Computed values

formula & system & functional & minimum bond length from adsorbed-species carbon to surface rhodium [Å] & minimum bond length from adsorbed-species iodine to surface rhodium [Å] & intra-adsorbate C–H bond length [Å] & length of the C–C bond in the adsorbed state [Å] & intra-adsorbate C–I bond length [Å] \\
\hline
CH3CHI coadsorbed with acac on Rh(111) (acac preadsorbed at 1.9 nm⁻²) & 1.57 nm² cell, acac: acetylacetonate & rev-vdW-DF2 & 2.02 & 2.60 & 1.10 & 1.51 & 2.29 \\